DFT results

| formula | functional | bond length r(Mo–I) (reactant 1, reacting bond) [Å] | MBO of the reacting Mo–I bond in reactant 1 | first reactant's Hirshfeld charge on molybdenum [e] | separation between the H and N atoms of the second reactant's reacting bond [Å] | BO_Mayer(H–N) of the reacting bond in reactant 2 |
|---|---|---|---|---|---|---|
| the gas-phase protolysis MoI4 + (CH3)2NNH2 → Mo(CH3N(CH3)NH)I3 + HI | ωB97X-D3(BJ) | 2.53 | 1.28 | 0.34 | 1.01 | 0.99 |